Calculated properties

Within PBEsol, a film, in (10-10) orientation, of Ca₂YGa₆ (approximately 13 Å in thickness, {11-20}-oriented in the parent hexagonal frame, cadmium in place of the outermost calcium) is found to have a DOS within ~0.2 eV of EF of 0.532 states/eV per atom.
The (110) facet of Ir₃PtGa₄ (P4/mmm) (8.2 Å thick film) was studied in r²SCAN, where its DOS within ~0.2 eV of EF equals 0.406 states/eV per atom.
Within r2SCAN+rVV10, the (110) facet of NiB (nickel monoboride) (I4₁/amd) (4.1 Å thick film) is found to have a DOS within ~0.2 eV of EF of 0.343 states/eV per atom.
Within PBEsol, Mg₃Y₃Au₂Ga (P-62m) (remark: doubtful) is found to have a DOS within ~0.2 eV of EF of 0.623 states/eV per atom.
Within HSE06, the (100) facet of WZnAl₂ (I-4m2) (9.2 Å thick film) is found to have a DOS within ~0.2 eV of EF of 0.232 states/eV per atom.
The (101) facet of Ca₅Au₄Ge (P4/mmm) (10.4 Å thick film) was studied in PBEsol, where its DOS within ~0.2 eV of EF equals 0.566 states/eV per atom.
Within r2SCAN+SOC, the (010) facet of Sc₅Bi (Cmmm) (20.9 Å thick film) is found to have a DOS within ~0.2 eV of EF of 1.823 states/eV per atom.
Within r2SCAN+D3(BJ)-ATM, the (110) facet of HfTiNbPd (P4mm) (4.6 Å thick film) is found to have a DOS within ~0.2 eV of EF of 1.181 states/eV per atom.
The (100) facet of Y₂Pd₂In (P4/mbm) (3.8 Å thick film) was studied in HSE06, where its DOS within ~0.2 eV of EF equals 0.634 states/eV per atom.
The (110) surface of VPd (P4/mmm) (5.6 Å film) was studied in HSE06, where its DOS within ~0.2 eV of EF equals 0.822 states/eV per atom.
A film, in (10-11) orientation, of Ta₂W₃Mo₂ (thickness: approx. 11 Å, indexing: ordered cell, substitution: Nb for outermost Ta) was studied in HSE06, where its DOS within ~0.2 eV of EF equals 0.565 states/eV per atom.
Within r2SCAN+SOC, the (10-10) facet of MgSc₂Hf (R-3m) (3.7 Å thick film) (remark: doubtful: a label or description may not fit the structure that was computed) is found to have a DOS within ~0.2 eV of EF of 1.771 states/eV per atom.